DFT results

r²SCAN predicts that a Zn interstitial (Znᵢ) in α-aluminum trifluoride (space group R-3c) (remark: the spin is unsure; a lower state may be missing) has a unpaired electrons (charge +2) of 0.0, a unpaired electrons (charge +1) of 1, a unpaired electrons (charge 0) of 0.0 and a local moment on the Zn atom (charge +1, in its PAW sphere) of 0.49 μB.

r²SCAN + Boltzmann transport with a constant mean free path gives BaCu2Sb2 (space group P4/nmm) (r2SCAN structure) (remark: not checked against measurements) a transverse orbital magnetoresistance Δρ/ρ (averaged over three axes, with field times mean free path at 100 T nm) of 3.3 %, a transverse orbital magnetoresistance Δρ/ρ (averaged over three axes, with field times mean free path at 1000 T nm) of 87 %, a longitudinal orbital magnetoresistance Δρ/ρ (averaged over three axes, with field times mean free path at 100 T nm) of 0.68 % and a longitudinal orbital magnetoresistance Δρ/ρ (averaged over three axes, with field times mean free path at 1000 T nm) of 9.6 %.

rev-vdW-DF2 gives the band of the antisymmetric deformation of SiH3 bonded to Si (mixed with the antisymmetric deformation of SiH3 bonded to Ge; 2 modes per cell) at the reacting site after the step Si2H6(g) → SiH3* + SiH3* (at neighbouring atoms of two dimers in one row (bare Si and bare Ge)) on Si(001)-(2×1) slab with the remaining surface sites passivated by hydrogen (lateral cell size 2.4 nm²) (remark: the product may have lower forms) a harmonic wavenumber (intensity-weighted mean) of 909 cm-1.

RPBE//rev-vdW-DF2 gives HCl on Ni/Si-terminated NiSi(111) with 6.9 preadsorbed Cl atoms/nm² (simulation cell of 1.16 nm² in the surface plane) (remark: the same calculation in rev-vdW-DF2 missed its lab check on clean surfaces) an adsorption energy (negative if bound) of 0.12 eV and a change in adsorption energy from the clean surface (positive if weaker) of 0.08 eV.

r²SCAN ΔSCF on HSE06 geometries gives a Si atom (bonded to 1 O at 1.64 Å and 3 Si at 2.33 to 2.35 Å; 2.9 Å from the defect's centre; 2.4 Å into the Si from the interface) at a regular Si-Si bond with added F (charge 0; spin moment 1 μB; 0.5 Å into the Si from the interface) in a stack of SiO2 on Si(001) (model 3) (remark: atoms' shifts narrowly missed their lab check; one small model of the interface; the mean of any spin-split line; the passivant doesn't stay bonded at the defect; the named bond stays whole, and another breaks; the frozen core made Si's shifts 12% too large in test molecules) a core-level Si 2p binding-energy shift (relative to the same atom without the defect) of 0.05 eV.

r²SCAN predicts that LuNiGe (space group Pnma) (at the r2SCAN equilibrium geometry, lattice constants ordered b < a < c) has a ballistic conductance per area (across the (111) plane) of 0.525 ×10¹⁵ S/m².

HSE06 ΔSCF on r²SCAN geometries gives Zr-site As (As(Zr)) in baddeleyite (zirconium oxide) (charge +1, atom: Zr with 7 O at 2.04 to 2.32 Å, 3.9 Å from the defect) (remark: such values missed their lab check, which had only other elements) a core-level Zr 3d binding-energy shift (relative to the perfect crystal) of 0.47 eV.

DD-RSH-CAM predicts that Sb-site O (O(Sb)) in zincblende gallium(III) antimonide (space group F-43m) (remark: an unsure finite-size correction; spin-orbit coupling matters here, and is left out; a charge may not be stable; this method missed its lab check) has a transition level above valence band (-1/-3) of 0.96 eV and a transition level below conduction band (-1/-3) of 0.05 eV.

r²SCAN+SOC + Boltzmann transport with a constant mean free path predicts that A15 Nb3Ga (space group Pm-3n) (r2SCAN structure) (remark: the same calculation in r2SCAN missed its lab check; the lattice has imaginary phonons at 295 K in one or more functionals; the mean Hall coefficient's sign depends on the scattering that is assumed) has an ordinary weak-field Hall coefficient at 295 K (negative if electron-like) of -0.904 ×10⁻¹⁰ m³/C.

PBE0-D3(BJ)//ωB97X-D3(BJ) predicts that electron-impact cracking of InOI gas to InI⁺ + O + 2e⁻ (remark: not checked against measurements) has a thermochemical threshold energy at 0 K of 10.92 eV.

r²SCAN-D4//PBE0-D3(BJ) predicts that the gas-phase reaction InH2(NHMe) → InH + MeNH2 (remark: not checked against measurements) has a reaction enthalpy at 298 K of 34.9 kJ/mol.

HSE gives B on Ga's site next to O on As's site in zinc-blende GaAs (space group F-43m) (in its lowest form at each charge) a relaxation volume (charge +1, Fermi level at the valence band top) of -6.2 Å³, a relaxation volume (charge +1, Fermi level at the conduction band bottom) of 12.7 Å³, a slope of the formation energy with tensile biaxial strain in the (001) plane (charge +1, Fermi level at the valence band top, minimum over orientations) of -7 meV/%, a slope of the formation energy with tensile biaxial strain in the (001) plane (charge +1, Fermi level at the valence band top, maximum over orientations) of 110 meV/%, a slope of the formation energy with tensile strain under uniaxial stress along [110] (charge +1, Fermi level at the valence band top, minimum over orientations) of -24 meV/% and a slope of the formation energy with tensile strain under uniaxial stress along [110] (charge +1, Fermi level at the valence band top, maximum over orientations) of 64 meV/%.